First-principles data

Crystal  Case  Theory  Remark  E_bind (E_F at Si VBM, relative to interstitial F at 7.2 Å depth in Si, positive = bound) [eV]  Binding energy relative to interstitial F at a depth of 7.2 Å in the Si (positive if bound) with the Fermi level at Si midgap [eV]  F binding energy referenced to an interstitial site 7.2 Å inside the Si (Fermi energy at the CBM of Si, positive if favorable) [eV]
SiO2 on Si(001) (model 2)  Si dangling bond (backed by three Si, a centre of the Pb family) with added F near the interface, 1.3 Å into the Si from interface 2  r²SCAN  one site in one model; the site was built around H, so may be tight; a lower structure may be missing; not checked against measurements  2.49  2.87  2.49